Calculated properties

Crystal	Method	Remark	ΔE of reaction with adsorbates at infinite separation [eV]
the reaction CHCHCHCHCHCHO* → CHCHCCHCHCHO* + H* on Rh(100)	optB88-vdW//rev-vdW-DF2	not checked against measurements	-0.03